Calculated properties

When a two-dimensional (2D) nanosheet of HfSeO is calculated with rVV10, the theoretical electronic band gap is 1.20 eV.
When Al2AsP (R3m) is calculated with GGA-PBEsol, the theoretical electronic band gap is 1.25 eV.
When Ga2Al3As3Sb2 (R3m, #160) (+2% biaxial strain in the (11-20) plane) is calculated with GGA-PBEsol, the theoretical electronic band gap is 0.00 eV.
When VOS (Cmmm, #65) (at 8 GPa) is calculated with r²SCAN, the theoretical electronic band gap is 0.00 eV.
We ran HSE03 on In2AlAs3 (P3m1) (-1% uniaxial strain along [1-100]) and found that its theoretical electronic band gap is 0.86 eV.
When GeSi2O6 (C222, #21) (on the lattice of SnSi2O6) is calculated with PBE0@PBE, the theoretical electronic band gap is 6.13 eV.
When Ga7AlP8 (P3m1) is calculated with HSE06@PBE, the theoretical electronic band gap is 2.13 eV.
When Ag2HgO2 (I4/mmm, #139) is calculated with HSE06, the theoretical electronic band gap is 0.00 eV.